1. YLaAgCu (F-43m): HSE06 (remark: doubtful: it includes the strain energy of another functional's geometry) E_f -0.2 eV atom⁻¹
2. V3CrSe8 (P-3m1): r²SCAN+rVV10 E_f -0.8 eV atom⁻¹
3. LaFe2C2 (I4/mmm): r2SCAN E_f -0.1 eV atom⁻¹
4. Ca6Si2SO (C2/m): PBEsol+D3(BJ) E_f -1.4 eV atom⁻¹